monoclinic zirconia (P21/c) (+2.25% (001) biaxial strain, out-of-plane dimension fixed) was studied in AM05 (remark: doubtful), where its directionally averaged hole effective mass (harmonic mean) equals 2.507 m₀.
Within GW (G0W0 from LDA), tetragonal magnesium fluoride ((001)-plane biaxial strain: -3.6%) is found to have a calculated minimum direct band gap of 12.02 eV. Measurements on unstrained MgF2 (P42/mnm) find a band gap of 12.0 eV.
ordered Al0.75In0.25P (P-43m) ((001)-plane biaxial strain: -0.5%) was studied in GFN1-xTB (tight binding), where its atomic volume equals 22.5 A^3/atom.
CeMgBiSb (P4/nmm) was studied in GGA-PBE, where its net magnetization equals 0.36 μB per atom.
CuPt (P-6m2) was studied in r2SCAN meta-GGA, where its atomic volume equals 13.8 A^3/atom.
Al2InBi3 (P6/mmm) was studied in PET-OMat-S (machine-learned potential) (remark: without LO-TO splitting), where its maximum zone-center phonon frequency (no LO-TO splitting) equals 159 1/cm.
ordered Zr0.25Ti0.75O2 (C222) (+2.4% (100) biaxial strain, out-of-plane dimension fixed) was studied in GGA-PBEsol, where its ⟨dNN⟩ equals 1.968 Å, its smallest first-neighbour distance of oxygen equals 1.938 Å and its maximum first-shell O–neighbour separation r_max equals 2.128 Å.
Nb2AlC MAX phase (P63/mmc) was studied in DFT-LDA (remark: without LO-TO splitting), where its maximum zone-center phonon frequency (no LO-TO splitting) equals 673 1/cm.